Relaxed structures from a DFT study of interstitial O near the interface of HfO2/SiO2 on Si(001)

They can include metastable forms and reference structures, such as a clean host or a free molecule. Learned potentials proposed many of the starting structures, and made any amorphous part.

A periodic cell (H4Hf33O131Si122), relaxed in r2SCAN:
290
Lattice="10.8885 0 0 0 10.8885 0 1.0762 -0.3654 37.9438" pbc="T T T"
O 2.854 2.736 0.131
O 8.316 8.12 0.185
Si 4.036 3.858 0.276
Si 9.463 9.273 0.252
Si 1.593 1.738 0.407
Si 2.003 7.05 0.364
Si 4.101 9.391 0.402
Si 7.201 6.977 0.485
Si 7.513 1.801 0.557
Si 9.182 3.583 0.591
Si 0.241 8.149 1.529
Si 2.825 0.054 1.599
Si 5.675 2.782 1.64
Si 8.485 0.023 1.703
Si 3.029 5.466 1.708
Si 5.631 8.2 1.728
Si 0.1 2.768 1.841
Si 8.307 5.388 1.783
Si 4.269 1.38 2.962
Si 9.782 6.797 2.984
Si 1.527 9.534 2.984
Si 7.031 9.577 3.033
Si 6.925 4.106 3.145
Si 1.559 4.162 3.057
Si 4.341 6.808 3.115
Si 9.782 1.299 3.182
Si 5.625 0.029 4.37
Si 2.924 2.74 4.362
Si 8.345 2.708 4.428
Si 0.21 5.492 4.427
Si 2.908 8.191 4.372
Si 8.399 8.168 4.354
Si 5.641 5.469 4.52
Si 0.253 10.838 4.479
Si 1.602 1.374 5.775
Si 6.975 1.365 5.769
Si 4.246 4.083 5.787
Si 9.728 4.093 5.762
Si 1.563 6.848 5.769
Si 7.053 6.838 5.791
Si 4.28 9.544 5.75
Si 9.729 9.5 5.781
Si 2.944 0.018 7.147
Si 8.355 -0.002 7.099
Si 0.206 2.728 7.119
Si 5.628 2.731 7.125
Si 2.903 5.472 7.121
Si 5.654 8.191 7.124
Si 11.086 8.16 7.15
Si 8.385 5.45 7.15
Si 4.304 1.38 8.512
Si 9.708 1.36 8.464
Si 1.554 4.115 8.477
Si 6.99 4.082 8.485
Si 4.285 6.809 8.48
Si 9.737 6.807 8.524
Si 1.561 9.529 8.487
Si 7.019 9.548 8.49
Si 11.046 -0.022 9.82
Si 8.336 2.705 9.839
Si 2.941 2.782 9.826
Si 5.637 5.444 9.849
Si 2.939 8.179 9.845
Si 5.684 0.024 9.855
Si 11.089 5.439 9.872
Si 8.359 8.178 9.863
Si 1.546 1.38 11.069
Si 9.674 4.08 11.183
Si 1.573 6.817 11.206
Si 6.98 6.816 11.206
Si 4.341 9.538 11.185
Si 7.016 1.356 11.277
Si 4.304 4.101 11.26
Si 9.694 9.535 11.259
Si 2.956 0.087 12.395
Si 11.039 2.649 12.434
Si 5.663 2.725 12.647
Si 2.95 5.508 12.593
Si 8.332 5.462 12.557
Si 5.668 8.179 12.612
Si 11.096 8.168 12.57
Si 8.316 -0.041 12.69
Si 1.51 4.038 13.703
Si 1.657 9.602 13.732
Si 4.266 1.312 13.931
Si 9.762 1.319 13.94
Si 9.717 6.81 13.927
Si 7.006 4.122 14.004
Si 4.247 6.911 14.026
Si 6.983 9.478 14.141
Si 2.602 2.515 15.06
Si 10.919 5.176 15.071
Si 0.546 0.171 15.158
Si 8.697 2.971 15.193
Si 3.27 8.757 15.198
Si 5.078 10.393 15.234
Si 5.841 5.757 15.291
Si 8.217 7.845 15.447
O 1.552 1.381 15.599
O 9.827 4.075 15.681
O 7.04 6.76 15.774
H 0.826 5.802 16.15
O 3.006 3.332 16.405
O 8.091 2.227 16.517
H 5.354 -0.071 16.637
O 11.204 10.231 16.558
O 5.084 5.359 16.677
O 2.478 8.605 16.658
O 8.898 8.132 16.922
Si 1.294 9.336 17.517
O 9.976 5.932 17.944
Si 7.806 2.726 18.032
Si 2.532 3.384 17.951
O 6.416 3.557 17.99
O 1.011 3.985 18.075
Si 5.243 4.664 18.116
Si 9.767 7.527 18.164
O 11.222 8.235 18.211
O 9.181 3.483 18.488
O 2.631 1.904 18.569
O 3.757 4.23 18.626
Si 10.445 4.522 18.62
O 2.017 10.229 18.657
O 7.443 1.48 18.973
O 5.816 5.66 19.261
Si 2.035 0.732 19.494
O 8.993 7.795 19.591
O 11.38 1.169 19.773
O 6.553 10.035 19.93
Si 7.506 0.451 20.204
O 10.642 4.813 20.189
O 9.085 0.032 20.315
Si 6.302 5.231 20.747
O 2.872 0.584 20.865
Si 10.289 0.925 20.917
O 7.717 4.482 20.892
Si 9.153 7.997 21.193
Hf 5.941 8.811 21.328
O 5.249 4.183 21.421
O 6.36 6.669 21.503
O 7.123 1.085 21.635
O 9.742 2.292 21.625
Hf 9.526 4.401 21.693
O 3.211 5.757 21.699
O 10.322 8.913 21.669
O 4.11 8.224 21.858
O 9.208 6.539 21.969
O 7.82 8.592 22.035
O 11.033 0.313 22.243
O 2.906 3.107 22.221
Si 3.879 4.376 22.215
O 1.528 7.722 22.197
Si 2.988 7.193 22.396
O 5.319 10.317 22.594
O 11.214 3.736 22.741
Hf 3.21 1.008 22.77
O 11.534 5.117 23.147
Hf 0.678 9.273 23.152
Hf 7.594 6.689 23.329
O 2.589 9.953 23.324
Hf 6.625 0.839 23.534
O 4.965 1.96 23.602
O 1.687 1.712 23.814
Hf 10.486 1.652 23.78
O 6.542 5.038 23.83
O 3.875 4.611 23.87
O 8.965 4.873 23.889
O 8.444 2.052 23.965
O 5.877 7.637 24.026
O 3.349 7.226 24.068
Hf 1.904 3.767 24.235
Hf 4.438 9.22 24.172
O 10.617 -0.16 24.684
O 11.448 7.854 24.697
Hf 10.414 6.063 24.833
O 8.734 7.46 24.81
O 6.29 10.147 24.88
Hf 7.558 3.623 25.014
Hf 5.065 5.934 24.992
O 3.798 0.309 25.085
O 11.047 3.104 25.272
O 1.381 5.498 25.541
O 6.654 1.676 25.554
Hf 4.604 2.197 25.72
O 2.782 3.015 25.924
O 5.631 4.016 25.917
Hf 2.176 7.328 26.023
O 3.748 8.776 26.077
O 6.703 6.3 26.339
O 3.787 6.025 26.511
O 8.652 9.788 26.536
O 9.75 5.993 26.66
Hf 10.569 10.498 26.733
Hf 6.872 -0.219 26.755
Hf 8.294 7.618 26.827
O 1.5 0.808 26.852
O 8.021 3.782 26.915
O 1.291 9.151 26.863
Hf 3.051 10.49 26.93
O 9.964 1.502 27.073
Hf 0.948 2.74 27.178
O 4.736 0.905 27.363
O 6.532 8.843 27.569
Hf 6.517 4.932 27.896
O 1.984 6.948 28.086
O 9.967 7.927 28.062
O 7.295 1.148 28.205
O 10.405 3.945 28.235
O 2.255 3.81 28.331
Hf 8.892 2.526 28.399
O 4.923 3.681 28.448
Hf 3.389 5.495 28.502
O 8.003 6.197 28.581
Hf 9.937 5.87 28.811
O 10.632 10.355 28.844
O 5.229 6.409 28.855
O 2.779 9.748 28.883
Hf 0.829 8.537 28.972
Hf 5.613 1.894 29.206
O 0.933 1.884 29.352
O 7.305 3.489 29.416
Hf 5.772 8.347 29.395
O 5.423 10.503 29.67
O 3.74 1.527 29.896
O 11.094 6.947 30.129
Hf 2.364 2.985 30.209
O 9.288 1.906 30.291
O 2.925 5.122 30.39
O 7.382 8.22 30.379
Hf 3.621 10.386 30.532
Hf 10.901 0.498 30.571
O 9.533 4.695 30.759
O 4.415 8.491 30.898
O 0.905 9.379 30.881
O 5.854 2.515 31.244
Hf 7.927 3.256 31.409
O 1.946 0.871 31.6
O 1.055 3.711 31.654
Si 7.713 8.414 31.948
Si 10.578 4.523 31.973
O 3.499 3.387 32.082
O 7.069 4.94 32.081
Hf 11.167 7.884 32.141
O 9.174 7.848 32.203
O 9.883 0.1 32.267
O 2.396 7.227 32.259
O 7.463 9.961 32.322
Si 4.83 2.605 32.516
Hf 2.517 5.199 32.463
O 7.809 1.715 32.636
O 11.236 5.831 32.639
O 3.198 9.846 32.701
O 6.502 7.601 32.765
Si 8.415 0.255 32.923
O 4.258 1.118 32.876
O 4.722 5.956 32.947
Si 2.738 0.485 32.991
Hf 4.055 7.966 32.963
O 9.758 3.604 33.069
Si 6.371 5.948 33.097
O 5.441 3.318 33.849
O 11.192 8.735 33.932
O 1.915 0.79 34.31
O 2.438 5.207 34.424
O 8.275 0.074 34.547
O 7.18 5.841 34.51
Si 9.978 3.449 34.731
O 3.411 7.627 34.819
O 11.504 2.895 35.068
O 9.251 7.475 35.239
O 3.484 2.541 35.325
O 8.782 2.522 35.259
O 9.634 4.924 35.283
Si 1.95 1.965 35.439
Si 5.111 2.798 35.375
Si 2.437 6.462 35.441
Si 10.749 8.148 35.36
O 6.196 1.57 35.519
Si 8.48 6.069 35.472
Si 7.811 1.247 35.556
O 11.817 6.99 35.726
O 5.438 3.807 36.616
O 10.8 9.231 36.6
O 1.855 1.274 36.902
O 2.861 5.89 36.904
O 7.856 6.001 36.97
O 8.155 0.784 37.056
H 5.825 9.597 37.135
H 10.746 3.64 37.207
O 4.095 7.889 37.872

A periodic cell (H4Hf33O131Si122), relaxed in r2SCAN:
290
Lattice="10.8885 0 0 0 10.8885 0 1.0762 -0.3654 37.9438" pbc="T T T"
O 2.856 2.733 0.131
O 8.319 8.117 0.186
Si 4.037 3.856 0.277
Si 9.464 9.271 0.253
Si 1.594 1.736 0.406
Si 2.005 7.048 0.365
Si 4.104 9.389 0.403
Si 7.203 6.975 0.486
Si 7.514 1.8 0.557
Si 9.183 3.581 0.592
Si 0.243 8.147 1.53
Si 2.827 0.052 1.599
Si 5.676 2.78 1.641
Si 8.486 0.022 1.703
Si 3.031 5.464 1.708
Si 5.633 8.198 1.729
Si 0.102 2.767 1.841
Si 8.309 5.386 1.784
Si 4.271 1.378 2.962
Si 9.784 6.795 2.985
Si 1.53 9.532 2.985
Si 7.034 9.575 3.033
Si 6.927 4.105 3.145
Si 1.561 4.16 3.058
Si 4.343 6.806 3.115
Si 9.784 1.297 3.182
Si 5.627 0.027 4.37
Si 2.926 2.738 4.362
Si 8.347 2.707 4.428
Si 0.213 5.49 4.428
Si 2.91 8.19 4.372
Si 8.402 8.167 4.355
Si 5.644 5.467 4.52
Si 0.256 10.836 4.48
Si 1.604 1.372 5.775
Si 6.977 1.364 5.769
Si 4.248 4.082 5.788
Si 9.73 4.092 5.763
Si 1.565 6.847 5.769
Si 7.055 6.837 5.791
Si 4.282 9.543 5.75
Si 9.731 9.498 5.782
Si 2.946 0.017 7.147
Si 8.357 -0.003 7.1
Si 0.209 2.726 7.119
Si 5.63 2.729 7.125
Si 2.905 5.471 7.121
Si 5.657 8.19 7.124
Si 8.388 5.449 7.151
Si 11.089 8.159 7.15
Si 4.306 1.379 8.512
Si 9.71 1.359 8.464
Si 1.556 4.114 8.478
Si 6.992 4.082 8.485
Si 4.287 6.809 8.48
Si 9.739 6.807 8.525
Si 1.562 9.529 8.487
Si 7.021 9.547 8.49
Si 11.048 -0.023 9.821
Si 8.338 2.705 9.839
Si 2.943 2.781 9.826
Si 5.639 5.443 9.849
Si 2.941 8.179 9.845
Si 5.686 0.023 9.856
Si 11.091 5.439 9.872
Si 8.361 8.178 9.864
Si 1.548 1.38 11.069
Si 9.676 4.08 11.184
Si 1.574 6.817 11.207
Si 6.981 6.816 11.206
Si 4.343 9.537 11.185
Si 7.017 1.356 11.277
Si 4.306 4.101 11.261
Si 9.696 9.535 11.259
Si 2.957 0.087 12.395
Si 11.04 2.649 12.434
Si 5.665 2.725 12.647
Si 2.951 5.508 12.593
Si 8.333 5.462 12.557
Si 5.67 8.179 12.613
Si 11.097 8.168 12.57
Si 8.318 -0.041 12.69
Si 1.511 4.038 13.703
Si 1.658 9.602 13.732
Si 4.268 1.313 13.931
Si 9.763 1.319 13.94
Si 9.718 6.811 13.927
Si 7.007 4.123 14.005
Si 4.248 6.911 14.026
Si 6.984 9.478 14.142
Si 2.603 2.515 15.061
Si 10.92 5.176 15.071
Si 0.547 0.171 15.158
Si 8.698 2.971 15.194
Si 3.271 8.758 15.199
Si 5.079 10.393 15.234
Si 5.842 5.757 15.291
Si 8.218 7.845 15.447
O 1.553 1.381 15.599
O 9.828 4.076 15.681
O 7.041 6.76 15.774
H 0.827 5.802 16.15
O 3.006 3.333 16.405
O 8.091 2.228 16.517
H 5.355 -0.072 16.637
O 11.205 10.232 16.559
O 5.084 5.359 16.678
O 2.479 8.606 16.658
O 8.899 8.132 16.922
Si 1.294 9.337 17.517
O 9.976 5.933 17.944
Si 7.806 2.726 18.032
Si 2.532 3.385 17.951
O 6.415 3.556 17.99
O 1.011 3.986 18.075
Si 5.243 4.664 18.116
Si 9.767 7.528 18.164
O 11.222 8.235 18.211
O 9.18 3.484 18.488
O 2.631 1.905 18.569
O 3.756 4.23 18.626
Si 10.445 4.522 18.62
O 2.017 10.229 18.657
O 7.445 1.479 18.972
O 5.817 5.66 19.261
Si 2.035 0.733 19.494
O 8.993 7.797 19.592
O 11.379 1.168 19.772
O 6.553 10.035 19.93
Si 7.506 0.451 20.204
O 10.642 4.813 20.189
O 9.084 0.032 20.316
Si 6.301 5.231 20.747
O 2.871 0.585 20.865
Si 10.288 0.925 20.917
O 7.716 4.482 20.893
Si 9.152 7.998 21.193
Hf 5.941 8.811 21.327
O 5.249 4.183 21.421
O 6.36 6.669 21.503
O 7.123 1.086 21.634
O 9.741 2.292 21.625
Hf 9.525 4.401 21.693
O 3.211 5.758 21.699
O 10.321 8.914 21.67
O 4.109 8.225 21.858
O 9.207 6.539 21.968
O 7.819 8.592 22.035
O 11.033 0.314 22.243
O 2.906 3.107 22.221
Si 3.878 4.377 22.215
O 1.527 7.722 22.198
Si 2.987 7.194 22.396
O 5.318 10.317 22.594
O 11.214 3.737 22.742
Hf 3.209 1.008 22.77
O 11.534 5.117 23.148
Hf 0.678 9.274 23.152
Hf 7.594 6.689 23.329
O 2.588 9.954 23.324
Hf 6.624 0.839 23.534
O 4.965 1.961 23.602
O 1.687 1.713 23.815
Hf 10.486 1.653 23.78
O 6.542 5.038 23.83
O 3.875 4.611 23.87
O 8.965 4.874 23.889
O 8.443 2.053 23.965
O 5.877 7.638 24.026
O 3.349 7.227 24.068
Hf 1.903 3.767 24.235
Hf 4.438 9.22 24.173
O 10.617 -0.159 24.684
O 11.447 7.855 24.697
Hf 10.414 6.064 24.833
O 8.734 7.461 24.81
O 6.29 10.147 24.88
Hf 7.557 3.623 25.015
Hf 5.065 5.934 24.992
O 3.798 0.31 25.086
O 11.047 3.105 25.272
O 1.38 5.499 25.541
O 6.654 1.676 25.554
Hf 4.604 2.197 25.72
O 2.782 3.015 25.924
O 5.631 4.016 25.917
Hf 2.176 7.329 26.024
O 3.748 8.777 26.077
O 6.703 6.301 26.34
O 3.787 6.026 26.512
O 8.652 9.789 26.536
O 9.75 5.994 26.66
Hf 10.568 10.499 26.733
Hf 6.872 -0.219 26.755
Hf 8.294 7.619 26.827
O 1.5 0.808 26.852
O 8.021 3.782 26.915
O 1.29 9.152 26.864
Hf 3.051 10.49 26.93
O 9.964 1.503 27.074
Hf 0.948 2.74 27.178
O 4.735 0.906 27.364
O 6.532 8.843 27.57
Hf 6.517 4.933 27.897
O 1.984 6.948 28.086
O 9.967 7.927 28.062
O 7.295 1.149 28.205
O 10.405 3.946 28.236
O 2.255 3.811 28.331
Hf 8.892 2.526 28.4
O 4.922 3.682 28.448
Hf 3.389 5.495 28.503
O 8.003 6.198 28.582
Hf 9.937 5.87 28.811
O 10.632 10.355 28.844
O 5.229 6.41 28.856
O 2.778 9.748 28.883
Hf 0.828 8.537 28.973
Hf 5.613 1.895 29.206
O 0.933 1.885 29.352
O 7.305 3.49 29.416
Hf 5.772 8.348 29.396
O 5.422 10.503 29.67
O 3.74 1.527 29.897
O 11.094 6.947 30.129
Hf 2.364 2.985 30.209
O 9.288 1.907 30.291
O 2.925 5.122 30.39
O 7.382 8.22 30.38
Hf 3.621 10.386 30.532
Hf 10.9 0.498 30.571
O 9.532 4.695 30.76
O 4.415 8.491 30.899
O 0.904 9.38 30.881
O 5.854 2.515 31.244
Hf 7.927 3.256 31.41
O 1.946 0.871 31.6
O 1.055 3.711 31.654
Si 7.712 8.414 31.949
Si 10.578 4.523 31.973
O 3.499 3.388 32.083
O 7.069 4.94 32.081
Hf 11.167 7.884 32.142
O 9.174 7.848 32.203
O 9.882 0.101 32.267
O 2.396 7.227 32.26
O 7.463 9.961 32.322
Si 4.83 2.605 32.516
Hf 2.517 5.199 32.463
O 7.809 1.715 32.636
O 11.236 5.831 32.639
O 3.198 9.846 32.701
O 6.501 7.601 32.766
Si 8.415 0.255 32.923
O 4.257 1.118 32.876
O 4.721 5.956 32.948
Si 2.738 0.486 32.992
Hf 4.055 7.966 32.963
O 9.758 3.604 33.069
Si 6.371 5.949 33.098
O 5.441 3.318 33.849
O 11.192 8.735 33.932
O 1.915 0.79 34.31
O 2.438 5.207 34.424
O 8.275 0.075 34.547
O 7.181 5.842 34.511
Si 9.978 3.449 34.732
O 3.411 7.627 34.82
O 11.504 2.895 35.069
O 9.251 7.475 35.239
O 3.484 2.541 35.326
O 8.782 2.522 35.26
O 9.634 4.924 35.284
Si 1.95 1.965 35.44
Si 5.111 2.798 35.375
Si 2.437 6.462 35.441
Si 10.749 8.148 35.36
O 6.196 1.57 35.519
Si 8.48 6.068 35.473
Si 7.811 1.247 35.557
O 11.817 6.99 35.727
O 5.438 3.806 36.616
O 10.8 9.231 36.601
O 1.856 1.273 36.902
O 2.861 5.889 36.904
O 7.856 6 36.971
O 8.155 0.783 37.056
H 5.829 9.594 37.135
H 10.746 3.638 37.207
O 4.097 7.887 37.872

A periodic cell (H4Hf33O131Si122, charge -1, net moment 1 μB), relaxed in r2SCAN:
290
Lattice="10.8885 0 0 0 10.8885 0 1.0762 -0.3654 37.9438" pbc="T T T"
O 2.869 2.734 0.151
O 8.328 8.118 0.199
Si 9.476 9.269 0.245
Si 4.049 3.861 0.274
Si 1.606 1.736 0.412
Si 2.017 7.045 0.354
Si 4.117 9.387 0.395
Si 7.526 1.799 0.55
Si 7.212 6.972 0.482
Si 9.199 3.581 0.588
Si 0.258 8.149 1.521
Si 2.844 0.053 1.595
Si 5.692 2.786 1.635
Si 8.503 0.024 1.696
Si 3.044 5.468 1.705
Si 5.646 8.2 1.726
Si 0.115 2.77 1.844
Si 8.324 5.386 1.779
Si 4.289 1.381 2.954
Si 9.801 6.797 2.976
Si 1.545 9.532 2.977
Si 7.05 9.578 3.026
Si 6.942 4.106 3.141
Si 1.577 4.164 3.054
Si 4.356 6.81 3.111
Si 9.798 1.298 3.179
Si 8.419 8.17 4.346
Si 5.645 0.032 4.363
Si 2.945 2.741 4.354
Si 8.363 2.709 4.423
Si 0.229 5.495 4.421
Si 2.926 8.194 4.367
Si 5.66 5.471 4.513
Si 0.274 10.839 4.472
Si 4.3 9.548 5.741
Si 1.623 1.375 5.766
Si 6.995 1.367 5.763
Si 4.266 4.085 5.781
Si 9.748 4.095 5.754
Si 7.073 6.84 5.782
Si 1.582 6.851 5.762
Si 9.75 9.501 5.773
Si 2.967 0.022 7.138
Si 8.377 0 7.091
Si 0.229 2.731 7.109
Si 5.651 2.735 7.118
Si 2.924 5.476 7.112
Si 8.406 5.453 7.141
Si 0.22 8.164 7.143
Si 5.677 8.195 7.114
Si 4.327 1.385 8.502
Si 9.732 1.363 8.453
Si 1.573 4.121 8.468
Si 7.014 4.086 8.478
Si 4.309 6.814 8.469
Si 9.757 6.811 8.514
Si 1.587 9.533 8.477
Si 7.043 9.55 8.48
Si 5.708 0.029 9.843
Si 11.072 -0.018 9.807
Si 8.364 2.708 9.829
Si 2.965 2.792 9.812
Si 5.662 5.452 9.839
Si 2.966 8.184 9.835
Si 11.108 5.446 9.862
Si 8.381 8.18 9.854
Si 1.573 1.389 11.049
Si 4.325 4.114 11.247
Si 9.696 4.087 11.177
Si 1.595 6.824 11.193
Si 7.004 6.82 11.201
Si 4.372 9.54 11.175
Si 9.723 9.535 11.243
Si 7.042 1.359 11.262
Si 2.983 0.095 12.371
Si 11.076 2.663 12.417
Si 5.688 2.736 12.622
Si 2.971 5.523 12.584
Si 8.346 5.46 12.556
Si 5.699 8.186 12.612
Si 11.123 8.173 12.561
Si 8.347 -0.042 12.668
Si 1.547 4.045 13.699
Si 1.682 9.621 13.714
Si 4.299 1.322 13.897
Si 9.788 1.331 13.899
Si 9.749 6.804 13.912
Si 7.003 4.126 14.005
Si 4.256 6.933 14.021
Si 7.035 9.477 14.136
Si 0.569 0.203 15.126
Si 2.656 2.527 15.053
Si 10.939 5.162 15.062
Si 8.7 2.953 15.164
Si 3.317 8.818 15.181
Si 5.136 10.422 15.2
Si 5.825 5.764 15.296
Si 8.255 7.818 15.446
O 1.585 1.404 15.567
O 9.833 4.06 15.629
O 7.049 6.757 15.711
H 0.843 5.784 16.142
O 3.101 3.316 16.396
O 8.099 2.171 16.465
O 11.205 10.272 16.518
H 5.394 -0.036 16.604
O 5.077 5.443 16.703
O 2.571 8.764 16.66
O 8.915 8.012 16.933
Si 1.298 9.382 17.486
O 6.529 3.668 17.853
Si 7.843 2.731 17.976
Si 2.632 3.357 17.953
O 10.088 5.822 17.956
O 11.285 8.165 18.003
O 1.111 3.943 18.06
Si 5.327 4.713 18.125
Si 9.861 7.418 18.134
O 9.265 3.39 18.384
O 2.703 1.859 18.534
O 3.866 4.188 18.634
Si 10.526 4.404 18.641
O 1.868 10.265 18.71
O 7.369 1.574 18.968
O 5.917 5.696 19.264
Si 2.046 0.774 19.529
O 9.186 7.676 19.602
O 0.58 1.362 19.918
O 6.675 10.125 19.91
Si 7.531 0.584 20.232
O 10.654 4.52 20.223
O 9.138 0.341 20.342
O 11.438 6.979 20.516
Si 6.439 5.402 20.779
O 2.924 0.575 20.855
Si 10.365 1.088 21.047
O 7.839 4.645 20.973
Si 10.018 7.586 21.029
Hf 5.916 9.02 21.337
O 6.484 6.931 21.402
O 5.333 4.425 21.483
O 7.054 1.176 21.649
O 3.152 5.833 21.68
O 9.971 2.431 21.929
Hf 9.654 4.477 21.881
O 10.056 8.927 21.875
O 4.126 8.281 22.001
O 2.977 3.169 22.128
O 9.275 6.573 22.147
Si 3.9 4.477 22.181
O 1.507 7.869 22.181
O 10.97 0.294 22.322
Si 2.946 7.251 22.412
O 7.31 9.101 22.634
O 5.021 10.539 22.597
Hf 3.23 1.043 22.757
O 11.359 4.865 23.112
Hf 11.447 9.337 23.242
Hf 7.491 7.153 23.303
O 2.463 10.034 23.363
Hf 6.574 0.771 23.552
O 1.591 1.865 23.642
O 4.97 2.028 23.667
O 3.865 4.68 23.835
Hf 10.42 1.605 23.938
O 6.68 5.287 23.86
O 8.376 1.898 24.012
O 9.048 4.543 24.016
Hf 1.874 3.843 24.146
O 3.218 7.248 24.076
O 5.731 7.68 24.217
Hf 4.317 9.258 24.157
Hf 10.385 5.973 24.741
O 11.396 7.821 24.693
O 10.617 -0.218 24.765
O 8.718 7.413 24.848
O 6.107 10.148 24.929
Hf 7.516 3.609 24.961
Hf 5.072 5.934 25.009
O 3.673 0.385 25.108
O 11.05 3.066 25.262
O 1.339 5.467 25.496
O 6.603 1.631 25.6
Hf 4.57 2.207 25.745
O 2.741 3.031 25.893
O 5.616 4.036 25.868
Hf 2.098 7.32 26.001
O 3.631 8.8 26.059
O 6.664 6.312 26.434
O 3.74 6.044 26.515
O 8.586 9.758 26.524
O 9.772 5.991 26.647
Hf 6.794 -0.231 26.76
Hf 8.28 7.574 26.84
Hf 10.488 10.447 26.811
O 1.434 0.796 26.895
O 7.981 3.743 26.891
O 1.223 9.134 26.9
Hf 3 10.5 26.93
O 9.915 1.479 27.038
Hf 0.946 2.738 27.137
O 4.708 0.853 27.389
O 6.483 8.826 27.601
Hf 6.51 4.9 27.893
O 1.909 6.903 28.09
O 9.94 7.935 28.085
O 7.275 1.106 28.232
O 10.391 3.91 28.223
O 2.246 3.789 28.329
Hf 8.863 2.506 28.371
O 4.914 3.617 28.393
Hf 3.355 5.49 28.475
O 8.022 6.134 28.605
Hf 9.957 5.848 28.771
O 5.199 6.368 28.887
O 2.749 9.717 28.89
O 10.584 10.345 28.896
Hf 11.7 8.519 28.987
Hf 5.594 1.854 29.203
O 0.917 1.873 29.389
O 7.284 3.458 29.417
Hf 5.746 8.311 29.401
O 5.393 10.474 29.707
O 3.718 1.503 29.915
O 11.071 6.934 30.148
Hf 2.356 2.971 30.205
O 9.263 1.887 30.287
O 2.903 5.109 30.387
O 7.363 8.194 30.386
Hf 3.585 10.359 30.535
Hf 10.882 0.503 30.594
O 9.53 4.656 30.768
O 4.381 8.46 30.911
O 0.905 9.368 30.901
O 5.842 2.498 31.25
Hf 7.918 3.237 31.389
O 1.941 0.851 31.632
O 1.054 3.69 31.671
Si 7.701 8.407 31.947
Si 10.573 4.498 31.978
O 3.496 3.379 32.089
O 7.073 4.928 32.087
Hf 11.155 7.862 32.131
O 9.162 7.85 32.222
O 9.875 0.107 32.303
O 2.382 7.212 32.275
O 7.454 9.957 32.319
Hf 2.505 5.184 32.45
Si 4.826 2.596 32.52
O 11.224 5.81 32.647
O 7.795 1.715 32.654
O 3.212 9.836 32.731
O 6.496 7.594 32.777
Si 8.398 0.252 32.928
O 4.255 1.121 32.924
Si 2.744 0.472 33.012
O 4.722 5.941 32.954
Hf 4.05 7.95 32.956
O 9.766 3.581 33.089
Si 6.371 5.938 33.095
O 5.438 3.317 33.856
O 11.199 8.715 33.935
O 1.922 0.774 34.337
O 2.432 5.191 34.425
O 7.182 5.832 34.515
O 8.247 0.061 34.556
Si 9.979 3.435 34.738
O 3.412 7.615 34.83
O 11.503 2.882 35.094
O 8.788 2.507 35.283
O 9.632 4.907 35.302
O 9.257 7.462 35.254
Si 1.953 1.958 35.45
O 3.482 2.544 35.353
Si 5.108 2.801 35.376
Si 2.439 6.447 35.434
Si 10.757 8.131 35.356
O 6.191 1.574 35.544
Si 8.481 6.056 35.47
Si 7.803 1.24 35.561
O 11.821 6.977 35.749
O 5.439 3.814 36.619
O 10.806 9.224 36.598
O 1.862 1.269 36.919
O 2.87 5.878 36.904
O 7.858 5.996 36.976
O 8.15 0.77 37.063
H 5.843 9.592 37.129
H 10.774 3.648 37.212
O 4.111 7.885 37.872
